r²SCAN+rVV10 gives SrCa2Cu2 in Cmc2_1 a mean Sr Bader volume of 27.0 Å3, a mean Ca Bader volume of 26.4 Å3 and a mean Cu Bader volume of 33.3 Å3.

r²SCAN+rVV10 gives Rb3LiSc2Cl9 in P-3m1 a mean Rb Bader volume of 27.6 Å3, a mean Li Bader volume of 3.6 Å3, a mean Sc Bader volume of 10.4 Å3 and a mean Cl Bader volume of 30.7 Å3.